Computed values

PBE0-D3(BJ)//ωB97X-D3(BJ) run on gaseous CoCl2(NCMe), name: (acetonitrile)dichlorocobalt (remark: not checked against measurements; the ion may have a lower form) finished: adiabatic electron affinity (anion is a weakly bound complex of fragments) = 1.97 eV